[LAK on r2SCAN geometries] low-density amorphous InGaZnO4 (5.53 g/cm³), O atom (bonded to 4 In; to 3 In and 1 Zn without the defect; 2.81 Å from the defect) at interstitial H (charge -1; as a hydroxyl; nearest metals Zn at 2.3 Å, In at 2.6 Å, Zn at 2.9 Å, In at 2.9 Å and Ga at 2.9 Å) (remark: such values missed their lab check; a learned potential made the glass; metals trap two of the electrons, and in HSE06 such forms are almost never as stable as charge +1): quadrupole coupling C_Q of ¹⁷O = 2.23 MHz
[r2SCAN] amorphous indium gallium zinc oxide with an atomic ratio of In:Ga:Zn = 1:1:4, O atom (bonded to 1 In and 3 Zn at 1.96 to 2.16 Å), pristine, quenched model 4 (remark: such values missed their lab check; a learned potential made the glass): quadrupole coupling C_Q of ¹⁷O = -2.22 MHz, field-gradient asymmetry η = 0.55
[LAK on r2SCAN geometries] amorphous In-Ga-Zn oxide (In:Ga:Zn = 1:4:1), O atom (bonded to 4 Ga; 3.11 Å from the defect) at an O vacancy holding two H (charge +2; as one H on metal and a hydroxyl; the missing O was bonded to 3 Ga; nearest metals Ga at 1.8 Å, Ga at 2.4 Å, Ga at 2.8 Å, Ga at 2.9 Å and Ga at 3.1 Å) (remark: such values missed their lab check; a learned potential made the glass): quadrupole coupling C_Q of ¹⁷O = -2.31 MHz
[r2SCAN with semicore states] amorphous indium gallium zinc oxide with an atomic ratio of In:Ga:Zn = 1:1:2, O atom (bonded to 4 In at 2.15 to 2.41 Å), pristine, quenched model 3 (remark: such values missed their lab check; a learned potential made the glass): quadrupole coupling C_Q of ¹⁷O = -1.89 MHz
[HSE06 on r2SCAN geometries] amorphous indium gallium zinc oxide with an atomic ratio of In:Ga:Zn = 5:1:3, O atom (bonded to 1 In, 1 Ga and 2 Zn; to 1 Ga and 2 Zn without the defect; 2.37 Å from the defect) at an O vacancy holding two H (charge 0; as two H on metals; the missing O was bonded to 3 In and 1 Ga; nearest metals Ga at 1.9 Å, In at 2.3 Å, In at 2.3 Å, In at 2.4 Å and In at 3.5 Å) (remark: such values missed their lab check; a learned potential made the glass): quadrupole coupling C_Q of ¹⁷O = -3.17 MHz
[LAK on r2SCAN geometries] amorphous In-Zn oxide (In:Zn = 1:2), O atom (bonded to 1 In and 3 Zn; 3.02 Å from the defect) at interstitial H (charge -1; as H on metal; nearest metals Zn at 1.6 Å, Zn at 1.8 Å, Zn at 2.3 Å, Zn at 3.1 Å and In at 3.3 Å) (remark: such values missed their lab check; a learned potential made the glass; usually not the lowest form at this charge; includes a lasting rearrangement of the glass): quadrupole coupling C_Q of ¹⁷O = -1.45 MHz
[HSE06 on r2SCAN geometries] amorphous indium gallium zinc oxide with an atomic ratio of In:Ga:Zn = 1:3:2, O atom (bonded to 2 Ga and 1 Zn; 2.87 Å from the defect) at an O vacancy holding two H (charge +2; as one H on metal and a hydroxyl; the missing O was bonded to 1 In, 1 Ga and 2 Zn; nearest metals Ga at 1.7 Å, Zn at 2.1 Å, Zn at 2.3 Å, In at 2.8 Å and Ga at 3.5 Å) (remark: such values missed their lab check; a learned potential made the glass): quadrupole coupling C_Q of ¹⁷O = 4.27 MHz
[HSE06 on r2SCAN geometries] amorphous oxide of In and Ga in the atomic ratio 1:2, O atom (bonded to 3 Ga; 2.85 Å from the defect) at an O vacancy (charge +2; the missing O was bonded to 2 In and 2 Ga; nearest metals In at 2.1 Å, Ga at 2.4 Å, Ga at 2.5 Å, In at 2.5 Å and Ga at 3.6 Å) (remark: such values missed their lab check; a learned potential made the glass): quadrupole coupling C_Q of ¹⁷O = 6.28 MHz
[r2SCAN] amorphous indium gallium zinc oxide with an atomic ratio of In:Ga:Zn = 2:3:1, O atom (neighbours Ga at 1.90 Å (which has 5 O), Ga at 2.01 Å (5 O), In at 2.17 Å (6 O), Ga at 2.19 Å (5 O); 2.4 Å from the defect) at an O vacancy (charge +2; the missing O was bonded to 1 In and 2 Ga; nearest metals In at 2.1 Å, Ga at 2.3 Å, Ga at 2.5 Å, Ga at 2.6 Å and Ga at 3.5 Å) (remark: such values missed their lab check; a learned potential made the glass): quadrupole coupling C_Q of ¹⁷O = 4.31 MHz, field-gradient asymmetry η = 0.18
[HSE06 on r2SCAN geometries] amorphous indium gallium zinc oxide with an atomic ratio of In:Ga:Zn = 1:2:1, O atom (bonded to 4 In; 2.88 Å from the defect) at an O vacancy (charge +2; the missing O was bonded to 2 In and 1 Ga; nearest metals In at 2.4 Å, Ga at 2.6 Å, Ga at 2.8 Å, In at 3.0 Å and Ga at 3.2 Å) (remark: such values missed their lab check; a learned potential made the glass): quadrupole coupling C_Q of ¹⁷O = -2.74 MHz
[HSE06 on r2SCAN geometries] amorphous indium gallium zinc oxide with an atomic ratio of In:Ga:Zn = 5:1:6, O atom (bonded to 2 In and 1 Ga; 2.94 Å from the defect) at an O vacancy (charge +2; the missing O was bonded to 3 In; nearest metals In at 2.3 Å, In at 2.5 Å, In at 3.0 Å, In at 3.2 Å and In at 3.3 Å) (remark: such values missed their lab check; a learned potential made the glass; includes a lasting rearrangement of the glass): quadrupole coupling C_Q of ¹⁷O = 6.98 MHz
[r2SCAN] amorphous indium gallium zinc oxide with an atomic ratio of In:Ga:Zn = 3:1:2, O atom (bonded to 3 In and 1 Zn; 2.78 Å from the defect) at interstitial H (charge -1; as a hydroxyl; nearest metals In at 2.3 Å, In at 2.4 Å, In at 2.4 Å, In at 2.8 Å and In at 2.9 Å) (remark: such values missed their lab check; a learned potential made the glass; it may ionize in a larger cell; metals trap two of the electrons, and in HSE06 such forms are almost never as stable as charge +1): quadrupole coupling C_Q of ¹⁷O = -2.46 MHz, field-gradient asymmetry η = 0.63
[r2SCAN with semicore states] amorphous oxide of In and Zn in the atomic ratio 1:3, O atom (bonded to 2 In and 2 Zn at 1.95 to 2.27 Å), pristine, quenched model 1 (remark: such values missed their lab check; a learned potential made the glass): quadrupole coupling C_Q of ¹⁷O = -2.51 MHz
[r2SCAN] amorphous oxide of Ga and Zn in the atomic ratio 2:1, O atom (bonded to 2 Ga and 1 Zn at 1.81 to 2.04 Å), pristine, quenched model 1 (remark: such values missed their lab check; a learned potential made the glass; the sign means little, as η is near 1): quadrupole coupling C_Q of ¹⁷O = -5.34 MHz, field-gradient asymmetry η = 0.99
[LAK on r2SCAN geometries] amorphous indium gallium zinc oxide with an atomic ratio of In:Ga:Zn = 2:1:2, O atom (bonded to 3 In; 3.78 Å from the defect) at interstitial H (charge +1; as a hydroxyl; nearest metals In at 2.6 Å, In at 2.7 Å, Zn at 2.7 Å, Zn at 2.8 Å and Zn at 3.0 Å) (remark: such values missed their lab check; a learned potential made the glass): quadrupole coupling C_Q of ¹⁷O = 5.27 MHz
[HSE06 on r2SCAN geometries] amorphous oxide of In and Zn in the atomic ratio 5:1, O atom (bonded to 2 In and 2 Zn; 3.85 Å from the defect) at interstitial H (charge -1; as H on metal; nearest metals In at 1.9 Å, In at 2.0 Å, In at 2.2 Å, In at 3.2 Å and Zn at 3.3 Å) (remark: such values missed their lab check; a learned potential made the glass; usually not the lowest form at this charge; the sign means little, as η is near 1): quadrupole coupling C_Q of ¹⁷O = -2.73 MHz
[r2SCAN] amorphous indium gallium zinc oxide with an atomic ratio of In:Ga:Zn = 2:2:1, O atom (bonded to 1 In, 2 Ga and 1 Zn; 3.21 Å from the defect) at interstitial H (charge -1; as a hydroxyl; nearest metals Ga at 2.4 Å, In at 2.6 Å, In at 2.7 Å, In at 3.2 Å and In at 3.2 Å) (remark: such values missed their lab check; a learned potential made the glass; metals trap two of the electrons, and in HSE06 such forms are almost never as stable as charge +1; includes a lasting rearrangement of the glass): quadrupole coupling C_Q of ¹⁷O = -2.96 MHz, field-gradient asymmetry η = 0.30
[HSE06 on r2SCAN geometries] amorphous oxide of In and Zn in the atomic ratio 1:1, O atom (bonded to 2 In and 2 Zn; 3.58 Å from the defect) at an O vacancy (charge +2; the missing O was bonded to 4 In; nearest metals In at 2.3 Å, In at 2.3 Å, In at 2.3 Å, In at 2.5 Å and In at 3.3 Å) (remark: such values missed their lab check; a learned potential made the glass; the structure isn't a minimum in HSE06; includes a lasting rearrangement of the glass): quadrupole coupling C_Q of ¹⁷O = 3.27 MHz
[r2SCAN] amorphous In2O3 (a-In2O3), O atom (bonded to 3 In; 3.35 Å from the defect) at an O vacancy holding one H (charge +1; as H on metal; the missing O was bonded to 4 In; nearest metals In at 2.2 Å, In at 2.2 Å, In at 2.4 Å, In at 2.6 Å and In at 3.6 Å) (remark: such values missed their lab check; a learned potential made the glass; includes a lasting rearrangement of the glass): quadrupole coupling C_Q of ¹⁷O = 3.78 MHz, field-gradient asymmetry η = 0.24
[HSE06 on r2SCAN geometries] amorphous oxide of In and Ga in the atomic ratio 3:1, O atom (bonded to 3 In; 3.03 Å from the defect) at an O vacancy holding one H (charge +1; as H on metal; the missing O was bonded to 1 In and 2 Ga; nearest metals Ga at 1.8 Å, Ga at 2.2 Å, In at 2.3 Å, In at 3.2 Å and Ga at 3.2 Å) (remark: such values missed their lab check; a learned potential made the glass): quadrupole coupling C_Q of ¹⁷O = 6.12 MHz
[r2SCAN] amorphous Ga2O3, O atom (bonded to 3 Ga; 2.16 Å from the defect) at an O vacancy holding one H (charge +1; as H on metal; the missing O was bonded to 3 Ga; nearest metals Ga at 1.8 Å, Ga at 2.0 Å, Ga at 2.3 Å, Ga at 3.1 Å and Ga at 3.2 Å) (remark: such values missed their lab check; a learned potential made the glass): quadrupole coupling C_Q of ¹⁷O = 5.15 MHz, field-gradient asymmetry η = 0.21
[LAK on r2SCAN geometries] amorphous indium gallium zinc oxide with an atomic ratio of In:Ga:Zn = 4:1:1, O atom (bonded to 2 Ga and 1 Zn; to 1 In, 2 Ga and 1 Zn without the defect; 3.73 Å from the defect) at an O vacancy (charge 0; the missing O was bonded to 2 In and 1 Ga; nearest metals In at 1.6 Å, In at 1.8 Å, Ga at 2.8 Å, In at 3.2 Å and In at 3.9 Å) (remark: such values missed their lab check; a learned potential made the glass; includes a lasting rearrangement of the glass): quadrupole coupling C_Q of ¹⁷O = 4.32 MHz
[r2SCAN] amorphous oxide of In and Zn in the atomic ratio 2:1, O atom (bonded to 2 In and 2 Zn at 1.97 to 2.19 Å), pristine, quenched model 2 (remark: such values missed their lab check; a learned potential made the glass): quadrupole coupling C_Q of ¹⁷O = 3.33 MHz, field-gradient asymmetry η = 0.24
[r2SCAN] amorphous oxide of In and Ga in the atomic ratio 1:1, O atom (bonded to 2 In and 1 Ga; 3.44 Å from the defect) at interstitial H (charge -1; as H on metal; nearest metals In at 1.8 Å, Ga at 2.3 Å, Ga at 2.9 Å, In at 3.0 Å and Ga at 3.2 Å) (remark: such values missed their lab check; a learned potential made the glass; usually not the lowest form at this charge): quadrupole coupling C_Q of ¹⁷O = 6.58 MHz, field-gradient asymmetry η = 0.26